Computed values

otherwise H-covered Si(110), reaction SiH3Cl(g) → SiH3* + Cl* (dissociative adsorption) at two bonded surface atoms (bare Si and bare Si), 1.25 nm² cell by transition-state theory on HSE06-D3(BJ)//r2SCAN+rVV10 with a ωB97M-V cluster correction (remark: r2SCAN+rVV10 missed its lab check on barriers) => log10 of the rate of crossing the barrier in s⁻¹ (from the gas at 1 Torr, per free site, 400 °C) 3.2, log10 of the rate of crossing the barrier in s⁻¹ (from the gas at 1 Torr, per free site, 600 °C) 2.9, log10 of the rate of crossing the barrier in s⁻¹ (from the gas at 1 Torr, per free site, 800 °C) 2.8, log10 of the rate of crossing the barrier in s⁻¹ (from the gas at 1 Torr, per free site, 1000 °C) 2.7, log10 of the rate constant of crossing the barrier in s⁻¹ (from the adsorbed state, 400 °C) 10.3, log10 of the rate constant of crossing the barrier in s⁻¹ (from the adsorbed state, 600 °C) 10.6
a-SiO2 (1.4 free OH nm⁻²), etch step (*O)2SiF2 + HCl(g) → (*O)SiClF2 + *OH (HCl breaking the Si-O back bond; once the site has reacted with 1 HF), at the Si that starts bonded to F at 1.58, F at 1.58, O at 1.59 and O at 1.60 Å, whose 1.60 Å bond breaks, 1.45 nm² cell by transition-state theory on HSE06-D3(BJ)//r2SCAN+rVV10 with a ωB97M-V cluster correction (remark: r2SCAN+rVV10 missed its lab check on barriers; one patch of a glass that a learned potential made; one site of one small amorphous model; the surface is metastable, as it has a lower form) => log10 of the rate of crossing the barrier in s⁻¹ (from the gas at 1 Torr, per free site, 25 °C) -14.0, log10 of the rate of crossing the barrier in s⁻¹ (from the gas at 1 Torr, per free site, 250 °C) -7.0, log10 of the rate of crossing the barrier in s⁻¹ (from the gas at 1 Torr, per free site, 600 °C) -3.2, log10 of the rate constant of crossing the barrier in s⁻¹ (from the adsorbed state, 25 °C) -9.8, log10 of the rate constant of crossing the barrier in s⁻¹ (from the adsorbed state, 250 °C) -0.7, log10 of the rate constant of crossing the barrier in s⁻¹ (from the adsorbed state, 600 °C) 4.1